- hexagonal HfTi₂S₃ (space group P6̄2c, no. 190): AM05 N(E) within ~0.4 eV of E_F 0.271 states/eV per atom
- Hf3Ti3In2 (space group C222): PBEsol (remark: doubtful: the average over energy may be far from the value at the Fermi level itself, and can even change the other way) N(E) within ~0.4 eV of E_F 0.998 states/eV per atom
- W3MoSi8 (space group P4/mmm): r2SCAN+SOC N(E) within ~0.4 eV of E_F 0.090 states/eV per atom
- rhombohedral Ga₂B₅As₂Sb₅ (space group R3m, no. 160): HSE06 N(E) within ~0.4 eV of E_F 0.104 states/eV per atom
- tetragonal Ru₃RhSn₈ (space group P422, no. 89): AM05 N(E) within ~0.4 eV of E_F 0.571 states/eV per atom
- monoclinic Ca₂Pd₂Zn (space group C2/m, no. 12): HSE06 N(E) within ~0.4 eV of E_F 0.335 states/eV per atom
- SnGe5 (space group Cm): LDA N(E) within ~0.4 eV of E_F 0.082 states/eV per atom
- trigonal Nb₂SbAu₉ (space group P3̄m1, no. 164): r2SCAN+D3(BJ)-ATM (remark: doubtful: a missing or small moment may come from starting with too little spin, or none) N(E) within ~0.4 eV of E_F 0.839 states/eV per atom
- monoclinic Y₂GaSi (space group Pm, no. 6): HSE12s N(E) within ~0.4 eV of E_F 0.520 states/eV per atom, ω_max(Γ) of the simulation cell 305.9 cm^-1, enthalpy of mixing ΔH_mix from the Cmcm end members YGa and YSi -24.11 meV atom⁻¹
- Mn9CoPt2 (space group P-3m1): PBEsol (remark: not the ground state) N(E) within ~0.4 eV of E_F 1.225 states/eV per atom, spin polarisation near the Fermi level 7.50 %, largest atomic spin magnetic moment 1.066 Bohr magnetons
- trigonal ReSSe (space group P3m1, no. 156): r2SCAN N(E) within ~0.4 eV of E_F 0.843 states/eV per atom
- hexagonal GdCo₃B₂ (space group P6/mmm, no. 191): BEEF-vdW N(E) within ~0.4 eV of E_F 0.661 states/eV per atom, spin polarisation near the Fermi level 3.64 %, largest atomic spin magnetic moment 6.782 Bohr magnetons
- monoclinic In₃Al₂GaSb₆ (space group C2/m, no. 12): HISS N(E) within ~0.4 eV of E_F 0.447 states/eV per atom
- V3CrRu4 (space group Im-3m): r2SCAN N(E) within ~0.4 eV of E_F 0.897 states/eV per atom, spin polarisation near the Fermi level 59.09 %, largest atomic spin magnetic moment 2.888 Bohr magnetons
- rhombohedral Nb₃MoS₈ (space group R3m, no. 160): LDA (VWN) N(E) within ~0.4 eV of E_F 0.667 states/eV per atom
- orthorhombic Sr₃CaAu₄Sb₄ (space group Fmm2, no. 42): HSE06 N(E) within ~0.4 eV of E_F 0.173 states/eV per atom